Computed values

As measured, AlN (F-43m) has a band gap of 5.4 eV (zincblende, indirect). According to GW (G₀W₀@r2SCAN), AlN (space group F-43m) (start: r²SCAN) has a calculated band gap E_g of 5.36 eV.